{"formula": "AlBa₄SbO₈", "sg": "Cmmm", "xc": "r2SCAN", "ε∞": 3.91, "ionic contribution to the dielectric constant": 14.1, "refr. index": 1.98, "birefringence": 0.006, "reflectance in the transparent region below the gap": 0.108, "electronic polarizability [Å³ per formula unit]": 25.3}
{"formula": "Zn₃Te₂Se", "sg": "Cc", "case": "electrons", "xc": "r²SCAN+SOC", "maximum S²σ/τ at 300 K [×10¹⁰ W/(m K² s)]": 1.3, "maximum S²σ/τ at 600 K [×10¹⁰ W/(m K² s)]": 6.5, "maximum S²σ/τ at 900 K [×10¹⁰ W/(m K² s)]": 21}
{"formula": "ZnC₂S₂O₆F₆ (zinc triflate)", "sg": "R-3", "xc": "r²SCAN+rVV10", "vibrational free energy at 50 K [meV atom⁻¹]": 96, "vibrational free energy at 100 K [meV atom⁻¹]": 93, "vibrational free energy at 200 K [meV atom⁻¹]": 83, "vibrational free energy at 298 K [meV atom⁻¹]": 65, "vibrational free energy at 600 K [meV atom⁻¹]": -18, "vibrational free energy at 1000 K [meV atom⁻¹]": -178}
{"formula": "Cs₃B₁₂H₁₂Br", "sg": "R-3m", "case": "electrons", "xc": "r²SCAN+SOC", "maximum S²σ/τ at 300 K for abs(S) ≥ 100 μV/K [×10¹⁰ W/(m K² s)]": 2.7, "maximum S²σ/τ at 600 K for abs(S) ≥ 100 μV/K [×10¹⁰ W/(m K² s)]": 12, "maximum S²σ/τ at 900 K for abs(S) ≥ 100 μV/K [×10¹⁰ W/(m K² s)]": 31}
{"formula": "PtZnTeO₆", "sg": "P-31c", "case": "at 600 K", "xc": "r2SCAN", "median group velocity of heat-carrying phonons along the direction of lowest thermal conductivity [km/s]": 1.7, "median lifetime of the phonons responsible for heat conduction along the hardest heat-flow direction [ps]": 4.9}
{"formula": "Tl₅Se₂I", "sg": "I4/mcm", "xc": "r²SCAN+rVV10", "rms vibrational amplitude of thallium along a single axis at T = 0 K [Å]": 0.046, "rms vibrational amplitude of selenium along a single axis at T = 0 K [Å]": 0.053, "rms vibrational amplitude of iodine along a single axis at T = 0 K [Å]": 0.050}
{"formula": "Mg₃Ba₂H₁₀", "sg": "C2/m", "case": "holes", "xc": "HSE06+SOC", "S (900 K, doping 1e+18 cm⁻³) [μV K⁻¹]": 755, "S (900 K, doping 1e+19 cm⁻³) [μV K⁻¹]": 557, "S (900 K, doping 1e+20 cm⁻³) [μV K⁻¹]": 358, "S (900 K, doping 1e+21 cm⁻³) [μV K⁻¹]": 159}
{"formula": "wurtz-stannite CdLi₂GeS₄", "case": "at 600 K", "xc": "r2SCAN", "wavenumber below which modes carry 50% of the heat in a polycrystal with 100 nm grains [1/cm]": 41, "wavenumber below which modes carry 90% of the heat in a polycrystal with 100 nm grains [1/cm]": 129}